Simulation summary

| formula | functional | remark | rhodium-carbon distance in the activated complex (bond being broken) [angstrom] | rigid-slab imaginary frequency at the first-order saddle point, given as a positive number [cm⁻¹] | net Bader charge of the adsorbate at the transition state [e] | ZPVE correction to the forward barrier height [eV] |
|---|---|---|---|---|---|---|
| splitting of RhCl(CO)2* into RhCl(CO)* + CO* on the mixed aluminum/rhodium-terminated RhAl(110) surface | rev-vdW-DF2 | it probably has a faster way to split | 2.32 | 93 | -1.25 | -0.02 |